Computed values

Formula  Space group  System  Method  Specific surface energy [J/m2]
hexagonal InMgNi(10-12) slab  P63/mmc, no. 194  non-spin-polarized  DFT (r2SCAN)  0.92
orthorhombic Be5Co3(112) slab  Cmmm, no. 65  non-spin-polarized  DFT (r2SCAN)  3.12
Ba3Fe3NbSi2O14  P321  (10-10) surface  r²SCAN+U  0.97
hexagonal AlLa3MgS7(11-21) slab  P63, no. 173  -  DFT (r2SCAN)  0.78
tetragonal CuLaOSb(102) slab  P4/nmm, no. 129  -  DFT (r2SCAN)  0.62
tetragonal O8SiZr3(110) slab  I-42m, no. 121  -  r²SCAN+rVV10  1.73
trigonal O9Ti2V4(10-14) slab  P-3c1, no. 165  -  r²SCAN+U  1.60
orthorhombic O2ZnZr4(131) slab  Cmcm, no. 63  -  DFT (r2SCAN)  1.60
tetragonal In2N4SiZn(102) slab  I-42m, no. 121  -  DFT (r2SCAN)  1.79
Cs2NiO2  I4/mmm  (001) surface  r²SCAN+U+rVV10  0.26
tetragonal LaMgSi2(114) slab  I41/amd, no. 141  -  DFT (r2SCAN)  1.02
orthorhombic SrPbO3  Pnma  (100) surface  DFT (r2SCAN)  1.02
cubic Al2LiPd(221) slab  Fm-3m, no. 225  -  DFT (r2SCAN)  1.26
hexagonal MoSn2(0001) slab  P6222, no. 180  -  DFT (r2SCAN)  1.16
orthorhombic N4YZr3(201) slab  Cmmm, no. 65  -  DFT (r2SCAN)  1.46
NaBa8Ag7Te8F8  I-4m2  (101) surface  r²SCAN+rVV10  0.61